First-principles data

In-Ga-O in the amorphous phase (In:Ga at. ratio 1:5), O atom (bonded to 3 Ga; 3.85 Å from the defect) at interstitial H (charge +1; as a hydroxyl; nearest metals Ga at 2.5 Å, In at 2.6 Å, Ga at 2.6 Å, Ga at 2.7 Å and In at 2.8 Å); HSE06 on r²SCAN geometries (remark: such values missed their lab check; a learned potential made the glass); ¹⁷O quadrupole coupling constant (C_Q) 6.10 MHz